First-principles data

Calculations on a free-standing (010) film of 6 cation layers cut from polar orthorhombic (Pca21) ZrO2 (polar axis c, with 2 HF taken up on each face per 27 Å² cell) with HSE06 on r²SCAN+rVV10 geometries (remark: not checked against measurements; sensitive to the arrangement of H) yield a magnitude of the difference between its faces' vacuum levels of 0.15 eV and a change in ionisation energy from the bare film (from the bulk band edge, mean of both faces) of -0.42 eV.
Calculations on a slab model of the monoclinic HfO2 (111) surface (P21/c, free-standing, 5 cation layers) (4 O replaced by NH on each surface per 49 Å² cell) with r²SCAN+rVV10 (remark: not checked against measurements; sensitive to the arrangement of H) yield a magnitude of the difference between its faces' vacuum levels of 0.01 eV and a change in ionisation energy from the bare film (from the bulk band edge, mean of both faces) of -1.71 eV.